Computed values

Task: estimate the PBEsol on r²SCAN geometries result for tantalum diffusing by the vacancy mechanism in tetragonal Ru₂Al₃ (I4/mmm, tetragonal) (starting from an Ta_Ru–V_Ru pair, whose minimum-energy arrangement puts Ta on the Al sublattice) (remark: not checked against measurements; the host rearranges differently round the pair and the lone vacancy).
Answer: binding energy of the solute–vacancy pair (positive values mean binding) 0.26 eV

Task: estimate the LAK ΔSCF on r²SCAN geometries result for an In atom (neighbours O at 2.09, 2.11, 2.16, 2.20, 2.22 and 2.26 Å; nearest metal Ga at 3.07 Å) in non-crystalline In-Ga oxide of metal composition In:Ga = 1:2 (pristine, quenched model 6) (remark: not checked against measurements; a learned potential made the glass).
Answer: In 3d chemical shift in binding energy, referenced to the average of all In sites in the defect-free film -0.03 eV

Q: What does DFT-LDA give for (Zn, Nb) co-doped BaTiO₃ perovskite (1 Zn and 2 Nb on Ti sites per 8 f.u.) (clamped single-domain crystal at 0 K, lowest-energy atomic arrangement found, optimized at zero stress, space group Cm, referred to pseudocubic axes a ≤ b ≤ c) (remark: the same calculation in r2SCAN+rVV10 missed its lab check; the cell is polar, so this may be a frozen ferroelectric's response)?
A: The mean static relative permittivity is 89.9, the static relative permittivity along the a axis is 87.8, the static κ along the b axis is 87.8 and the total (ionic + electronic) dielectric constant in the c direction is 94.1.

Task: estimate the transition-state theory with Eckart tunneling on r²SCAN-D4//ωB97X-D3(BJ) (ωB97X-V for some structures) result for the gas-phase ligand exchange RuOF4 + Al(C2H5)3 → RuO(C2H5)F3 + Al(C2H5)2F (remark: not checked against measurements; overstated, as the saddle lies below the reactants).
Answer: log10(k∞/cm³ molecule⁻¹ s⁻¹) at 100 °C -9.6, log10(k∞/cm³ molecule⁻¹ s⁻¹) at 200 °C -9.5, log10(k∞/cm³ molecule⁻¹ s⁻¹) at 300 °C -9.5 and log10(k∞/cm³ molecule⁻¹ s⁻¹) at 400 °C -9.7